PBEsol (partly with r²SCAN force constants) + T-matrix and Boltzmann transport run on 4H-SiC (space group P63mc), Re on C's site, 4H polytype, quasi-cubic (k) C site, charge +1, 2 unpaired electrons, Re relaxed off the site, no free-carrier scattering, averaged over directions (remark: the same calculation in r2SCAN missed its lab check on dopants that give free carriers; the defect's scattering is probably a little low; leaves out scattering by the defect's spin or reorientation; rough, as it's largely extrapolated to long waves; from a small supercell, whose images affect the defect strongly) finished: κ_L at 300 K with 1 × 10²¹ defects/cm³ = 28.5 W/(m·K)
HSE06 (partly with r²SCAN force constants) + T-matrix and Boltzmann transport run on zinc indium gallium oxide ZnInGaO4 (space group R3m), B_i, ordered model, charge +3, no free-carrier scattering, averaged over directions (remark: the same calculation in r2SCAN missed its lab check on dopants that give free carriers; the defect's scattering is probably a little low; the real, disordered material conducts heat much less well) finished: k_L (300 K, defect conc. 1e17 cm⁻³) = 24.6 W/(m·K), κ_lat(300 K) at a defect concentration of 1×10¹⁸ cm⁻³ = 24.3 W/(m·K), lattice thermal conductivity (LTC) with 1 × 10^19 defects/cm^3 at T = 300 K = 21.9 W/(m·K), phononic thermal conductivity at 300 K with 1 × 10²⁰ defects per cubic centimeter = 14.3 W/(m·K)